Computed values

[r²SCAN] Ti₆C₅ (C2/m, No. 12): formation energy = -1.0 eV per atom
[evGW0@PBEsol] Sr₂TlIO₆ (R3, No. 146): calculated smallest direct gap = 4.612 eV
[PBEsol] FeBe₃ (P4/mmm, No. 123), -1.6% strain applied along the [110] axis (remark: not the ground state): mean transverse strain = 0.305 %
[MACE-MPA-0 (machine-learned potential)] NbAgCo₃Ni (R3m, No. 160): volume = 13 Å³ per atom